DFT results

r2SCAN meta-GGA gives the Sr-Ag-Au compound Sr2AgAu7 (P-4m2, #115) a Drude plasma energy ħΩ_p of 4.41 eV, a Fermi-surface rms average of vF of 6.50 ×10⁵ m/s, a ρλ of 19.1 ×10⁻¹⁶ Ω m², a lowest Drude plasma frequency of 4.17 eV, a plasma frequency along the direction where it is highest of 4.85 eV and a best-axis ρλ of 14.7 ×10⁻¹⁶ Ω m². r2SCAN meta-GGA gives Hf4RhIn (P4/mmm) a Drude plasma energy ħΩ_p of 3.81 eV, a Fermi-surface rms average of vF of 4.51 ×10⁵ m/s, a ρλ of 16.4 ×10⁻¹⁶ Ω m², a lowest Drude plasma frequency of 2.24 eV, a plasma frequency along the direction where it is highest of 4.40 eV and a best-axis ρλ of 12.5 ×10⁻¹⁶ Ω m². r2SCAN meta-GGA predicts that MoZn3 (Pm-3m) has a Drude plasma energy ħΩ_p of 4.02 eV, a Fermi-surface rms average of vF of 6.19 ×10⁵ m/s and a ρλ of 20.8 ×10⁻¹⁶ Ω m². r2SCAN meta-GGA predicts that the sodium manganese vanadium selenide Na3MnV2Se6 (C2/m, #12) has a Drude plasma energy ħΩ_p of 0.54 eV, a Fermi-surface rms average of vF of 1.07 ×10⁵ m/s, a ρλ of 197 ×10⁻¹⁶ Ω m², a lowest Drude plasma frequency of 0.43 eV, a plasma frequency along the direction where it is highest of 0.70 eV and a best-axis ρλ of 123 ×10⁻¹⁶ Ω m². r²SCAN+rVV10 predicts that Sr4Se3 (R-3m) has a Drude plasma energy ħΩ_p of 1.09 eV, a Fermi-surface rms average of vF of 2.78 ×10⁵ m/s, a ρλ of 120 ×10⁻¹⁶ Ω m², a lowest Drude plasma frequency of 0.51 eV, a plasma frequency along the direction where it is highest of 1.29 eV and a best-axis ρλ of 86.6 ×10⁻¹⁶ Ω m². r²SCAN+rVV10 gives NiSbTe3 (C2/m, #12) a Drude plasma energy ħΩ_p of 2.70 eV, a Fermi-surface rms average of vF of 3.76 ×10⁵ m/s, a ρλ of 28.1 ×10⁻¹⁶ Ω m², a lowest Drude plasma frequency of 2.11 eV, a plasma frequency along the direction where it is highest of 3.05 eV and a best-axis ρλ of 23.1 ×10⁻¹⁶ Ω m². r2SCAN meta-GGA gives the La-Sc-Au compound LaScAu4 (P4/mmm, #123) a Drude plasma energy ħΩ_p of 4.23 eV, a Fermi-surface rms average of vF of 5.64 ×10⁵ m/s, a ρλ of 16.4 ×10⁻¹⁶ Ω m², a lowest Drude plasma frequency of 4.22 eV, a plasma frequency along the direction where it is highest of 4.24 eV and a best-axis ρλ of 16.2 ×10⁻¹⁶ Ω m². r2SCAN meta-GGA gives SrCa2Rh (Cmcm) a Drude plasma energy ħΩ_p of 2.99 eV, a Fermi-surface rms average of vF of 4.35 ×10⁵ m/s, a ρλ of 24.9 ×10⁻¹⁶ Ω m², a lowest Drude plasma frequency of 2.87 eV, a plasma frequency along the direction where it is highest of 3.14 eV and a best-axis ρλ of 23.0 ×10⁻¹⁶ Ω m². r2SCAN meta-GGA gives the La-Ir-Ag compound La5IrAg2 (Pbam, #55) a Drude plasma energy ħΩ_p of 2.16 eV, a Fermi-surface rms average of vF of 2.28 ×10⁵ m/s, a ρλ of 26.1 ×10⁻¹⁶ Ω m², a lowest Drude plasma frequency of 1.92 eV, a plasma frequency along the direction where it is highest of 2.54 eV and a best-axis ρλ of 20.3 ×10⁻¹⁶ Ω m². r2SCAN meta-GGA predicts that FeNi8B2 (C2/m) has a Drude plasma energy ħΩ_p of 2.41 eV, a Fermi-surface rms average of vF of 1.75 ×10⁵ m/s, a ρλ of 17.1 ×10⁻¹⁶ Ω m², a lowest Drude plasma frequency of 2.28 eV, a plasma frequency along the direction where it is highest of 2.62 eV and a best-axis ρλ of 14.8 ×10⁻¹⁶ Ω m². r2SCAN meta-GGA gives YAgSn (P63mc) a Drude plasma energy ħΩ_p of 1.80 eV, a Fermi-surface rms average of vF of 4.93 ×10⁵ m/s, a ρλ of 83.6 ×10⁻¹⁶ Ω m², a lowest Drude plasma frequency of 1.23 eV, a plasma frequency along the direction where it is highest of 2.02 eV and a best-axis ρλ of 68.7 ×10⁻¹⁶ Ω m². r2SCAN meta-GGA predicts that the Ba-Mg-In compound Ba2MgIn3 (Cm, #8) has a Drude plasma energy ħΩ_p of 2.61 eV, a Fermi-surface rms average of vF of 4.33 ×10⁵ m/s, a ρλ of 32.6 ×10⁻¹⁶ Ω m², a lowest Drude plasma frequency of 2.28 eV, a plasma frequency along the direction where it is highest of 3.02 eV and a best-axis ρλ of 24.7 ×10⁻¹⁶ Ω m². r2SCAN meta-GGA predicts that the Ca-Cu-In compound CaCuIn (P-62m, #189) has a Drude plasma energy ħΩ_p of 5.08 eV, a Fermi-surface rms average of vF of 6.52 ×10⁵ m/s, a ρλ of 13.8 ×10⁻¹⁶ Ω m², a lowest Drude plasma frequency of 4.60 eV, a plasma frequency along the direction where it is highest of 5.93 eV and a best-axis ρλ of 10.2 ×10⁻¹⁶ Ω m². r2SCAN meta-GGA predicts that the yttrium copper germanide Y3CuGe2 (Pnma, #62) has a Drude plasma energy ħΩ_p of 1.40 eV, a Fermi-surface rms average of vF of 1.77 ×10⁵ m/s, a ρλ of 47.6 ×10⁻¹⁶ Ω m², a lowest Drude plasma frequency of 1.01 eV, a plasma frequency along the direction where it is highest of 1.60 eV and a best-axis ρλ of 37.4 ×10⁻¹⁶ Ω m². r2SCAN meta-GGA gives the La-Ir-Zn compound LaIrZn3 (Cmcm, #63) a Drude plasma energy ħΩ_p of 4.06 eV, a Fermi-surface rms average of vF of 5.02 ×10⁵ m/s, a ρλ of 16.0 ×10⁻¹⁶ Ω m², a lowest Drude plasma frequency of 3.49 eV, a plasma frequency along the direction where it is highest of 4.41 eV and a best-axis ρλ of 13.1 ×10⁻¹⁶ Ω m². r2SCAN meta-GGA predicts that the Ca-Mg-Ga compound CaMgGa2 (Pnma, #62) has a Drude plasma energy ħΩ_p of 3.36 eV, a Fermi-surface rms average of vF of 5.05 ×10⁵ m/s, a ρλ of 23.8 ×10⁻¹⁶ Ω m², a lowest Drude plasma frequency of 2.86 eV, a plasma frequency along the direction where it is highest of 3.81 eV and a best-axis ρλ of 18.2 ×10⁻¹⁶ Ω m². r2SCAN meta-GGA gives BaLaPd2In4 (Amm2) a Drude plasma energy ħΩ_p of 3.31 eV, a Fermi-surface rms average of vF of 4.33 ×10⁵ m/s, a ρλ of 20.9 ×10⁻¹⁶ Ω m², a lowest Drude plasma frequency of 3.08 eV, a plasma frequency along the direction where it is highest of 3.53 eV and a best-axis ρλ of 17.9 ×10⁻¹⁶ Ω m². r²SCAN+rVV10 gives the rubidium thallium neptunium chloride RbTl2NpCl8 (P2/m, #10) a Drude plasma energy ħΩ_p of 0.69 eV, a Fermi-surface rms average of vF of 2.04 ×10⁵ m/s, a ρλ of 230 ×10⁻¹⁶ Ω m², a lowest Drude plasma frequency of 0.28 eV, a plasma frequency along the direction where it is highest of 1.02 eV and a best-axis ρλ of 115 ×10⁻¹⁶ Ω m². r2SCAN meta-GGA predicts that the Zr-Mn-Cu compound Zr3Mn2Cu (P4/mmm, #123) has a Drude plasma energy ħΩ_p of 4.46 eV, a Fermi-surface rms average of vF of 4.29 ×10⁵ m/s, a ρλ of 11.2 ×10⁻¹⁶ Ω m², a lowest Drude plasma frequency of 3.32 eV, a plasma frequency along the direction where it is highest of 4.94 eV and a best-axis ρλ of 9.04 ×10⁻¹⁶ Ω m². r2SCAN meta-GGA predicts that the dysprosium cobalt boride DyCo2B2 (I4/mmm, #139) has a Drude plasma energy ħΩ_p of 4.39 eV, a Fermi-surface rms average of vF of 5.55 ×10⁵ m/s, a ρλ of 14.4 ×10⁻¹⁶ Ω m², a lowest Drude plasma frequency of 3.91 eV, a plasma frequency along the direction where it is highest of 5.21 eV and a best-axis ρλ of 9.88 ×10⁻¹⁶ Ω m². r2SCAN meta-GGA predicts that the Mg-Pd-Au compound Mg2Pd3Au4 (C2/m, #12) has a Drude plasma energy ħΩ_p of 5.69 eV, a Fermi-surface rms average of vF of 8.16 ×10⁵ m/s, a ρλ of 13.0 ×10⁻¹⁶ Ω m², a lowest Drude plasma frequency of 5.32 eV, a plasma frequency along the direction where it is highest of 5.87 eV and a best-axis ρλ of 12.4 ×10⁻¹⁶ Ω m². r2SCAN meta-GGA gives the Mo-Ni-Rh compound MoNi2Rh6 (C2/m, #12) a Drude plasma energy ħΩ_p of 4.16 eV, a Fermi-surface rms average of vF of 2.96 ×10⁵ m/s, a ρλ of 9.27 ×10⁻¹⁶ Ω m², a lowest Drude plasma frequency of 3.94 eV, a plasma frequency along the direction where it is highest of 4.33 eV and a best-axis ρλ of 8.61 ×10⁻¹⁶ Ω m². r2SCAN meta-GGA gives the Ca-Ga compound Ca3Ga5 (Cmcm, #63) a Drude plasma energy ħΩ_p of 2.90 eV, a Fermi-surface rms average of vF of 5.42 ×10⁵ m/s, a ρλ of 33.0 ×10⁻¹⁶ Ω m², a lowest Drude plasma frequency of 2.02 eV, a plasma frequency along the direction where it is highest of 3.87 eV and a best-axis ρλ of 18.8 ×10⁻¹⁶ Ω m². r2SCAN meta-GGA predicts that the Y-Ni-Pt compound Y4NiPt3 (Pmm2, #25) has a Drude plasma energy ħΩ_p of 4.40 eV, a Fermi-surface rms average of vF of 4.83 ×10⁵ m/s, a ρλ of 13.2 ×10⁻¹⁶ Ω m², a lowest Drude plasma frequency of 3.07 eV, a plasma frequency along the direction where it is highest of 5.26 eV and a best-axis ρλ of 9.53 ×10⁻¹⁶ Ω m².